DFT results

c-indium oxide, Ca_{In} defect (site 1 of 2), 1 in 16
functional: HSE
remark: doubtful: it includes the strain energy of another functional's geometry
substitutional energy: 0.01 eV

Hf4ZrS2Se8 in P3m1, neutral Zr interstitial, 45-atom cell, from the pure elements
functional: PET-OMat-S+D3(BJ) (machine-learned potential)
E_form: -1.55 eV

Ni₃C (nickel carbide) in P6₃22, Pd_{Ni} defect, 1 in 18
functional: r²SCAN
substitutional energy: 0.48 eV

YCu4Al2 in I4/mmm, (101) surface, 7.9 Å film
functional: HISS
remark: doubtful: it includes the strain energy of another functional's geometry
surface energy per unit area: 1.55 J/m^2